{"formula": "IrRh6In", "sg": "P4/mmm", "case": "+1.5% uniaxial strain along [001]", "xc": "hybrid DFT (HSE06)", "density of states within about 0.2 eV of the Fermi energy [states/eV per atom]": 0.582}
{"formula": "rhombohedral Nb₃HfO₆", "sg": "R3̄, #148", "xc": "DFT (PBEsol)", "enthalpy of formation [eV per atom]": -2.76}